DFT results

Within DFT (r2SCAN), Sn substituting for Ga in HfFeCoGa (F-43m) (1 in 8) is found to have a lattice constant a of 5.987 Å, a mean distance from the doped site to its 8 nearest neighbours of 2.625 Å and a change in volume per atom of 1.440 %.
ZnSiO<sub>3</sub> (No. 30) was studied in hybrid DFT (HSE06), where its lattice constant a equals 4.960 Å, its lattice constant b equals 7.198 Å, its lattice constant c equals 4.842 Å, its density equals 5.435 g/cm³, its mean distance to the nearest neighbour equals 1.826 Å and its shortest distance between two atoms equals 1.765 Å. Experiment gives ZnSiO3 (amorphous) a density of 3.86 g/cm³ (glass).